First-principles data

* HgPb4S3Se2 in I4/mmm: r²SCAN E_form -0.5 eV per atom
* tetragonal Cl4 F1 Fe1 K2 in #123: DFT-LDA (remark: not the ground state; doubtful: it includes the strain energy of another functional's geometry) E_form -1.8 eV per atom
* tetragonal Ag3 Au1 Y2 in #99: TM E_form -0.4 eV per atom
* Nb3WAl2B2 in P3m1: HSE E_form -0.5 eV per atom